First-principles data

## Sc3InO4Cl2Br2 (Fmm2)
DFT (LDA) results
formation energy referenced to the Pmm2 phases of Sc$_2$O$_2$ClBr and In$_2$O$_2$ClBr: 22.95 meV per atom

## monoclinic NiCuO$_2$ (C2/m), biaxially strained by +1% in the (001) plane, cell otherwise fixed
PET-OMat-S (machine-learned potential) results
ΔE vs. the undeformed cell: 2.165 meV per atom
average in-plane stress (tensile positive): 3.397 GPa

## trigonal Hg$_2$Cu$_2$MgSr (P-3m1)
DFT (r2SCAN) results
mean atomic volume: 21.6 Å³ per atom

## rhombohedral C (carbon) (R-3m), sheared by +1.2% between the [1-100] and [0001] axes
DFT (LDA) results
remark: doubtful: the k-mesh, or the interpolation on it, may be too coarse; without LO-TO splitting
highest Γ-point phonon frequency: 1608 cm⁻¹
experiment: unstrained C (diamond, Fd-3m): highest zone-centre phonon = 1332 cm⁻¹ (single crystal, Raman)

## rhombohedral Pd$_3$Se$_2$ (R32), external pressure of 2.5 GPa
HSEsol results
electronic density of states near the Fermi level (within about 0.2 eV): 0.271 states/eV per atom

## rhombohedral WNb$_2$C$_2$ (R3m)
DFT-PBEsol results
electron-phonon resistivity at 300 K: 21.4 μΩ·cm

## rhombohedral AlPd$_2$Y (R-3m)
PET-MAD-S 1.6 (machine-learned potential) results
mean atomic volume: 18.8 Å³ per atom

## PdAl (P213)
DFT (r2SCAN) results
lowest ω$_{opt}$(Γ) (< 0 if imaginary): 131.5 cm⁻¹

## cubic CuNiScMg (F-43m)
MACE-MPA-0 (machine-learned potential) results
incompressibility: 77 GPa

## monoclinic BaSeI (C2/m)
BLYP+D3 results
computed VBM–CBM gap: 0.33 eV

## trigonal In$_6$As$_5$N (P31m), biaxially strained by -0.5% in the (10-10) plane
DFT-PBEsol results
ΔE vs. the undeformed cell: 0.399 meV per atom
average in-plane stress (tensile positive): -0.532 GPa

## monoclinic In$_2$Te$_2$BrI (Cm)
rVV10 results
lowest ω$_{opt}$(Γ) (< 0 if imaginary): 22.27 cm⁻¹

## tetragonal Ag$_2$KRbSe$_2$ (P4mm)
PBEsol+D3(BJ)-ATM results
modulus of rigidity (Hill average): 14.81 GPa
Young's modulus (Voigt–Reuss–Hill average): 39.15 GPa
elastic constant C$_{11}$: 65.80 GPa
elastic constant C$_{12}$: 15.46 GPa
elastic constant C$_{13}$: 27.59 GPa

## tetragonal TlRu$_2$Sc$_3$ (P4/mmm), in the Sc$_3$Ru$_2$Al lattice
PBEsol+SOC results
electronic density of states near the Fermi level (within about 0.2 eV): 0.429 states/eV per atom

## Ba2ZnSi (Amm2)
DFT (r2SCAN) results
crystallographic density D$_x$: 4.514 g/cm3
mean NN distance: 3.006 Å
lattice constant a: 4.432 Å
length of lattice vector b: 4.853 Å
unit cell dimension c: 12.59 Å
average distance from the Zn site to its 2 nearest neighbors: 2.576 Å

## rhombohedral CeRbS$_2$ (R-3m)
BEEF-vdW results
remark: without LO-TO splitting
highest Γ-point phonon frequency: 238 cm⁻¹